Computed values

| Crystal | Space group | Functional | Result |
|---|---|---|---|
| Mo1 O6 Sr3 | P2₁/c, #14 | r²SCAN | mean Bader atomic volume of strontium 16.6 Å^3; mean Bader atomic volume of molybdenum 8.4 Å^3; mean Bader atomic volume of oxygen 14.8 Å^3 |
| Ga3 Pd1 Ru2 Sc3 | P6̄2m, #189 | r²SCAN | mean Bader atomic volume of scandium 10.7 Å^3; mean Bader atomic volume of ruthenium 23.6 Å^3; mean Bader atomic volume of palladium 20.6 Å^3; mean Bader atomic volume of gallium 16.9 Å^3 |
| YNbO4 | C2/m | r²SCAN | mean Bader atomic volume of yttrium 13.3 Å^3; mean Bader atomic volume of niobium 9.5 Å^3; mean Bader atomic volume of oxygen 16.6 Å^3 |
| Ca3Au8In | R3m | r²SCAN | mean Bader atomic volume of calcium 13.9 Å^3; mean Bader atomic volume of gold 23.1 Å^3; mean Bader atomic volume of indium 23.5 Å^3 |
| Ca3Pd3Ag | Cmcm | r²SCAN | mean Bader atomic volume of calcium 14.7 Å^3; mean Bader atomic volume of palladium 29.3 Å^3; mean Bader atomic volume of silver 25.2 Å^3 |
| RbYI4 | C2/c | r2SCAN+rVV10 | mean Bader atomic volume of rubidium 29.7 Å^3; mean Bader atomic volume of yttrium 15.9 Å^3; mean Bader atomic volume of iodine 53.8 Å^3 |
| Hf2 Sb1 Zr1 | Cmcm, #63 | r²SCAN | mean Bader atomic volume of hafnium 21.3 Å^3; mean Bader atomic volume of zirconium 18.6 Å^3; mean Bader atomic volume of antimony 28.7 Å^3 |
| Ru1 Sc2 Y1 | P4/mmm, #123 | r²SCAN | mean Bader atomic volume of yttrium 31.6 Å^3; mean Bader atomic volume of scandium 14.7 Å^3; mean Bader atomic volume of ruthenium 29.8 Å^3 |